Computed values

Q: What does r²SCAN+rVV10 give for the etch step *OH + *OH → *O + H2O(g) (H2O forming from OH and a neighbouring OH; once the site has reacted with 2 HCl) on bare rutile TiO2(110) (1.15 nm² cell) (remark: sensitive to the slab's thickness)?
A: The oxygen-hydrogen distance in the transition-state geometry, for the bond that forms is 1.26 Å, the O-H separation at the saddle point (bond broken in the reaction) is 1.23 Å, the r‡(O-Ti), shorter of two cleaved bonds is 2.10 Å, the O-Ti distance at the transition state, a bond that the reaction breaks, longer of two is 2.64 Å and the ν_imag of the transition state (lower bound) is 1323 cm-1.